First-principles data

Cs3CuF5 (P4/mbm) by MACE-MPA-0 (machine-learned potential) => elastic modulus C44 1.80 GPa, Poisson's ratio (Voigt–Reuss–Hill average) 0.378
GePd2Pt2Si3 (Pm), uniaxial strain ∥ [010]: -2.25% by DFT (PBEsol) => cell volume per atom 15.0 Å3/atom